Within HISS, the Ga3Al2N2P3(010) surface (Cm, no. 8) (film thickness 3.6 Å) is found to have an E_vac − E_CBM of 3.05 eV.

the NaSr3Sb2H(010) surface (Immm, no. 71) (film thickness 12.2 Å) was studied in DFT-HSE06, where its E_vac − E_CBM equals 2.18 eV.

A neutral Zn monovacancy in a sheet of SnZnSeTe (36-atom supercell) was studied in DFT-HSE06 (remark: doubtful), where its E_vac − E_CBM equals 5.96 eV.

Within DFT-PBEsol, the Mg2CdZnSe4(11-20) surface (P3m1, no. 156) (film thickness 4.2 Å) is found to have an E_vac − E_CBM of 3.46 eV.

A (100)-oriented slab of YAl3O6 (approximately 10 Å thick, indexed in the ordered unit cell, with Sc on the outermost Al sites) was studied in DFT-PBEsol, where its E_vac − E_CBM equals 1.32 eV.

the CdHgZnSe3(010) surface (Cm, no. 8) (film thickness 8.4 Å) was studied in SCAN+rVV10, where its E_vac − E_CBM equals 4.42 eV.

S at the Cl position in a sheet of WO2Cl2 (doped with 12.5% sulfur) was studied in DFT-HSE06 (remark: doubtful), where its E_vac − E_CBM equals 6.48 eV.

The (100) surface of In2S3 (P21/m) (12.4 Å film) was studied in TASK, where its E_vac − E_CBM equals 5.45 eV.

Within HSE03, the MgCuAs(11-20) surface (P3m1, no. 156) (film thickness 4.1 Å) is found to have an E_vac − E_CBM of 3.80 eV.

The (010) surface of Sr2YSbO6 (P21/c) (5.9 Å film) was studied in DFT-HSE06, where its E_vac − E_CBM equals 2.02 eV.

Within WC, the β-TaNO(100) surface (P21/c, no. 14) (film thickness 14.7 Å) is found to have an E_vac − E_CBM of 4.98 eV.

Within DFT-PBEsol, the CdCo2F6(10-11) surface (P-31m, no. 162) (film thickness 13.2 Å) is found to have an E_vac − E_CBM of 5.10 eV.

Within DFT-r2SCAN, the BaBi2O6(11-20) surface (P-31m, no. 162) (film thickness 11.2 Å) is found to have an E_vac − E_CBM of 5.73 eV.

the Rb2PdF3Cl(110) surface (Amm2, no. 38) (film thickness 8.9 Å) was studied in HISS, where its E_vac − E_CBM equals 2.05 eV.

the ordered Cd0.5Hg0.5O(11-20) surface (R-3m, no. 166) (film thickness 3.5 Å) was studied in DFT-HSE06, where its E_vac − E_CBM equals 3.81 eV.

Within DFT-PBEsol, the (11-20) surface of SrAg2SeTe (P3m1) (9.0 Å film) is found to have an E_vac − E_CBM of 3.40 eV.